DFT results

PBEsol gives RbFe2Bi2 (I4/mmm) (FM state) a net spin moment of 0.9 μ_B/atom.